Simulation summary

PBEsol on r2SCAN geometries run on niobium diboride [P6/mmm], iron diffusing by the vacancy mechanism, substitutional on the Nb site, paired with V_Nb (remark: not checked against measurements) finished: binding energy of the solute–vacancy pair (positive values mean binding) = -0.01 eV
r²SCAN run on hafnium diboride [P6/mmm], iridium diffusing by the vacancy mechanism, substitutional on the Hf site, paired with V_Hf (remark: not checked against measurements; may not be converged with the cell's size) finished: binding energy of the solute–vacancy pair (positive values mean binding) = 0.52 eV
PBEsol on r2SCAN geometries run on ruthenium monoaluminide [Pm-3m], osmium diffusing by the vacancy mechanism, substitutional on the Al site, paired with V_Al (remark: not checked against measurements; the vacancy wasn't relaxed in its final electronic state; in the lowest pair an atom of Ru has filled the Al vacancy and left its own site empty) finished: binding energy of the solute–vacancy pair (positive values mean binding) = 0.75 eV
PBEsol on r2SCAN geometries run on hafnium(IV) carbide [Fm-3m], sodium diffusing by the vacancy mechanism, substitutional on the Hf site, paired with V_Hf (remark: not checked against measurements) finished: binding energy of the solute–vacancy pair (positive values mean binding) = 3.15 eV
RPBE on r2SCAN geometries run on CuAl2 [I4/mcm], Os migration by the vacancy mechanism, on Al's site, paired with a vacancy of Al (remark: not checked against measurements) finished: binding energy of the solute–vacancy pair (positive values mean binding) = 0.23 eV
r²SCAN run on Ta2AlC [P63/mmc], Bi migration by the vacancy mechanism, on Al's site, paired with a vacancy of Al (remark: not checked against measurements; may not be converged with the cell's size) finished: binding energy of the solute–vacancy pair (positive values mean binding) = 0.62 eV
PBEsol on r2SCAN geometries run on MoP [P-6m2], Li migration by the vacancy mechanism, on Mo's site, paired with a vacancy of Mo (remark: not checked against measurements; a structure wasn't relaxed in its final electronic state) finished: binding energy of the solute–vacancy pair (positive values mean binding) = 0.10 eV
PBEsol on r2SCAN geometries run on columbium carbide [Fm-3m], nickel diffusing by the vacancy mechanism, substitutional on the C site, paired with V_C (remark: not checked against measurements; the ideal crystal is unstable in this method) finished: binding energy of the solute–vacancy pair (positive values mean binding) = -0.05 eV